crystal, space group, system, functional, remark, result, expt.
LaSbO4, C2/c, on the lattice of LaBiO4, r²SCAN, -, mean nearest-neighbor separation 2.030 angstrom; mean bond length between the Sb site and its 6 nearest neighbours 2.086 angstrom, -
AuSn2I7, #2, -, MACE-MPA-0+D3(BJ) (machine-learned potential), -, B0 14 GPa, -
Co3YB2, #191, under 20 GPa, HSE06, -, calculated energy gap 0.00 eV, "Co3YB2 (P6/mmm) at ambient pressure: band gap = 0 eV (a metal, no gap)"
InNaTl2F6, #87, -, HSE06, -, calculated energy gap 5.52 eV, -
ordered SrLaAgSe0.5S2.5, #8, -, r²SCAN, -, lowest optical phonon frequency at Γ (imaginary shown as negative) 23.67 cm-1; average electronic part of the relative permittivity 6.045; long-wavelength index of refraction (isotropic average) 2.459, -
ordered GaI0.5Br0.5, #12, -, rVV10, -, GH 7.43 GPa; modulus of elasticity (Hill average) 19.39 GPa; ν_VRH 0.304, -
CoCr2, #227, "(111) biaxial strain, ε∥ = -1.5%, ε⊥ = 0", PBEsol, -, E_strain 9.296 meV/atom; direction-averaged in-plane stress σip (positive for tension) -9.298 GPa, -
ZnInMgSr, #160, cell parameters taken from SrMgAgZn, r²SCAN+SOC, -, density of states N(E) averaged over approximately EF ± 0.2 eV 0.555 states/eV per atom; mean Fermi velocity ⟨vF⟩ 5.061 10⁵ m/s, -
K2Fr2OBr2, #139, -, r²SCAN, -, formation enthalpy -1.69 eV/atom, -
CrMoV2, #225, under uniaxial strain of -0.75% in the [110] direction, MACE-MPA-0 (machine-learned potential), -, cell volume per atom 13.5 Å3/atom, -
AuNCO, #148, under 4 GPa, r²SCAN, -, static relative permittivity 7.0, -
Ga2Ti2La, #139, -, r²SCAN, -, density of states N(E) averaged over approximately EF ± 0.2 eV 0.779 states/eV per atom; degree of spin polarisation around EF 7.20 %; maximum atom-resolved spin moment 0.961 Bohr magnetons, -
Cs2K2Cu3Ag, Pmm2, -, AM05, -, cell volume per atom 37.1 Å3/atom, -
ordered NaMg0.5Hg0.5F3, #146, under uniaxial strain of +1% in the [1-100] direction, r²SCAN, -, ⟨ε⊥⟩ -0.389 %, -
NbVFe, Imma, "+2.4% biaxial strain in the (010) plane, other dimensions held", PET-OMat-S (machine-learned potential), -, E_strain 17.64 meV/atom; direction-averaged in-plane stress σip (positive for tension) 7.959 GPa, -
RhTi5, #123, -, BEEF-vdW, -, cell volume per atom 16.4 Å3/atom, -
ordered InTe0.5S2.5, #1, -, PBEsol, -, formation enthalpy -0.28 eV/atom, -
RuCuSrGe2, #119, -, r²SCAN, -, formation enthalpy -0.40 eV/atom, -
Co5Mn, #189, -, PBEsol, doubtful, formation enthalpy 0.02 eV/atom, -
Zn2PdBa, #166, -, r²SCAN+SOC, -, formation enthalpy -0.46 eV/atom, -
Sn2Zr3Sc, #115, -, PBEsol, -, lowest optical phonon frequency at Γ (imaginary shown as negative) 75.99 cm-1; e-ph resistivity at 300 K (I ∥ ab) 49.71 μΩ·cm; phonon-limited resistivity along the c axis at 300 K 136.7 μΩ·cm; electron-phonon mass enhancement parameter λ 0.506; 300 K electron mean free path 2.870 nm, -
Zn6AuPdIr4, #139, "+2% strain along the [001] axis, no transverse cell relaxation", PET-MAD-S 1.6 (machine-learned potential), without LO-TO splitting, highest Γ-point phonon frequency 222 cm-1, -
base-centered orthorhombic (BCO) TiNi, -, -0.5% (001) biaxial strain, HSEsol, -, lowest optical phonon frequency at Γ (imaginary shown as negative) 168.7 cm-1, -
In2AuSrGe, #107, -, rVV10, -, density of states N(E) averaged over approximately EF ± 0.2 eV 0.288 states/eV per atom, -